Computed values

Q: What does r²SCAN on HSE06 geometries give for the In_{Hf}-H_{i} complex in monoclinic hafnia (space group P2_1/c) (charge -1, spin 1/2, about C1 symmetry, nucleus: Hf with 7 O at 2.07 to 2.25 Å, 3.2 Å from the atom with the most spin) (remark: hardly checked against measurements for such a metal; this charge is never the stable one; the orbital term is left out, and may be large; the isotropic part lacks core polarization)?
A: The isotropic hyperfine coupling constant of ¹⁷⁷Hf is -24.8 MHz and the ¹⁷⁷Hf dipolar HFC A_dip (A∥ = A_iso + 2A_dip) is 4.99 MHz.